Calculated properties

Q: What does PET-OMAD-S+D3(BJ) (machine-learned potential) give for a sheet of CdSn2I6 (space group C2/m) (1 layer)?
A: The formation energy is -0.75 eV/atom.